compound; symmetry; theory; remark; energy of mixing from Sr2MoO4 and Sr2CrO4 in the I4/mmm structure [meV/atom]
Sr4CrMoO8; Cmmm; r²SCAN; doubtful; -77.55